PBE+D3(BJ) predicts that Zn2SSe (P-4m2) (-0.5% strain applied along the [100] axis) has a calculated smallest direct gap of 1.803 eV.
CHGNet 0.3.0 (machine-learned potential) predicts that BaSrTiRuO6 (P4mm) (under biaxial strain of -2.25% in the (110) plane, other dimensions fixed) has an energy relative to the unstrained cell of 15.57 meV/atom and a mean in-plane stress, positive in tension of -9.076 GPa.
DFT-PBEsol gives MgCuMn4O8 (F-43m) a volume of 9.7 Å³ per atom.
DFT-PBEsol predicts that RuVO4 (Cmmm) (+1.5% biaxial strain in the (001) plane) has a longest distance from V to its first shell of neighbours of 1.911 Å and a strain normal to the (001) plane of -1.339 %.